Computed values

With r2SCAN-D4, we obtain for TON-framework SiO2 containing 3 –CF2– bridges a bulk modulus under uniform strain of 27.1 GPa and a host–guest binding energy for H2O of 38.6 kJ mol⁻¹.